DFT results

1. Ag1 Hf2 Pd3 Zr6 (No. 123): r2SCAN mean Bader basin volume (Hf) 17.9 Å³, mean Bader basin volume (Zr) 17.9 Å³, mean Bader basin volume (Pd) 23.1 Å³, mean Bader basin volume (Ag) 24.2 Å³
2. Ag1 As1 Co1 O4 (No. 82): r²SCAN+U volume 15 Å³ per atom
3. Mo1 Ti1 (No. 65): r2SCAN colour CIELAB (L*) 82, colour CIELAB (a*) 0.00, colour CIELAB (b*) 5, colour CIELAB (C*) 5
4. Co8PdS8 (Fm-3m): r2SCAN electrons per atom (filled shells, Co 3d) 7.9, band centre from the Fermi level (filled shells, Co 3d) -2.25 eV, electrons per atom (filled shells, Pd 4d) 8.9, band centre from the Fermi level (filled shells, Pd 4d) -3.81 eV, electrons per atom (filled shells, S 3p) 4.5, band centre from the Fermi level (filled shells, S 3p) -5.69 eV
5. Au5 Ga2 Zn2 (No. 12): r2SCAN elastic constant (C46) -10.5 GPa
6. Ni4 Pd1 Pt4 (No. 139): r2SCAN electrons per atom (filled shells, Ni 3d) 8.7, band centre from the Fermi level (filled shells, Ni 3d) -2.14 eV, electrons per atom (filled shells, Pd 4d) 9.3, band centre from the Fermi level (filled shells, Pd 4d) -3.34 eV, electrons per atom (filled shells, Pt 5d) 9.0, band centre from the Fermi level (filled shells, Pt 5d) -3.57 eV
7. NaPdF4 (P21/c): r2SCAN volume 14 Å³ per atom
8. Na2 Pa1 Pu1 Te4 (No. 10): r²SCAN+rVV10 magnetisation 0.32 T, spin polarisation at Fermi level 100 %
9. Cu2 Ga3 Ti1 (No. 65): r2SCAN elastic constant (C44) 68.4 GPa, elastic constant (C55) 71.2 GPa, elastic constant (C66) 72.5 GPa
10. BaBiBO4 (P21/m): r²SCAN + SOC r2SCAN gap with the coupling 2.83 eV
11. C18H10Br2Cl4N2 (No. 14): r²SCAN+rVV10 field gradient Vzz (N) -10.3 ×10²¹ V/m², field gradient's asymmetry (N) 0.23, quadrupole coupling size (N) 5.10 MHz, highest NQR line (N) 4.12 MHz, field gradient Vzz (Br) 71.9 ×10²¹ V/m², field gradient's asymmetry (Br) 0.08
12. Pd2 Pt4 Ta1 (No. 12): r2SCAN elastic constant (C11) 339 GPa, elastic constant (C12) 219 GPa, elastic constant (C13) 180 GPa, elastic constant (C22) 324 GPa, elastic constant (C23) 220 GPa, elastic constant (C33) 373 GPa